tetragonal Ni8Sb (space group I4/mmm), (101) slab, slab thickness = 12.9 Å
functional: PET-OMat-S (machine-learned potential)
surface energy: 1.96 J/m²

tetragonal CaLa2In (space group P4/mmm), neutral La_In center, supercell size: 32 atoms
functional: PBEsol
density of states within about 0.4 eV of the Fermi level: 1.214 states/eV per atom

orthorhombic TiW2NbO8 (space group Cmmm), (100) slab, slab thickness = 10.1 Å
functional: r²SCAN
density of states within about 0.2 eV of the Fermi level: 0.288 states/eV per atom

orthorhombic TaNb2W13 (space group Amm2)
functional: PBEsol
volume: 16.0 Å³ per atom

rhombohedral NiAgAl3 (space group R3m)
functional: PBEsol
remark: without LO-TO splitting
highest zone-center phonon: 354 cm⁻¹

tetragonal PbO, Mo_Pb center, on 1 of 16 sublattice sites
functional: r²SCAN+rVV10
lattice constant a: 3.986 Å
lattice constant c: 4.940 Å
mean distance from the doped site to its 4 nearest neighbours: 1.999 Å
change in volume per atom: -1.029 %

CaMg8Al4 (space group C2/m), neutral Mg vacancy (12-fold site), 26-atom cell
functional: HSE06
density of states within about 0.4 eV of the Fermi level: 0.355 states/eV per atom

hexagonal Y2SnC (space group P6_3/mmc), (11-20) slab, slab thickness = 9.0 Å
functional: LDA
density of states within about 0.2 eV of the Fermi level: 0.480 states/eV per atom